Computed values

HSE06 ΔSCF on r2SCAN+rVV10 geometries predicts that a Cl atom (bonded to Al of the surface) of reacted BCl3 (split into BCl2 (on Al and N) and Cl (on Al)) on clean (101̄0) surface of AlN (adsorption density 1.08 nm⁻²) (remark: its lab check passed, but had no case like this; other products may be lower) has a Cl 2p3/2 BE (vs. E_vac of the adsorbate-free surface, one-point calibration to experiment) of 202.88 eV. HSE06 gives an Ag(C) center in 4H-CSi (at the 2b Wyckoff position with 4 Si nearest neighbours, average distance 1.88 Å) (remark: a lower state may be missing) a ZPL (h⁺ capture at q = +1) of 1.63 eV, an E_rel (h⁺ capture at q = +1) of 0.26 eV, an average phonon energy ⟨ħω⟩ for hole trapping at a defect of charge +1 of 75 meV, a crossing-point barrier for nonradiative multiphonon hole capture by the center in charge state +1 of 1.82 eV, an emission peak energy for radiative hole capture in charge state +1 of 1.37 eV and an emission FWHM at 300 K for hole capture in charge state +1 of 0.35 eV. r2SCAN predicts that an O atom (bonded to 1 Ga and 2 Zn at 1.84 to 1.98 Å) in amorphous Ga-Zn oxide (Ga:Zn = 1:5) (defect-free, quenched sample 2) (remark: such values missed their lab check; a learned potential made the glass) has a ¹⁷O C_Q of 4.10 MHz and an asymmetry ηQ of the quadrupole coupling tensor of 0.57. ωB97M-V//ωB97X-D3(BJ) gives gaseous SiH3(SiMe3) (name: (trimethylsilyl)silane) an energy change of the cation on relaxation from the neutral geometry of -0.90 eV.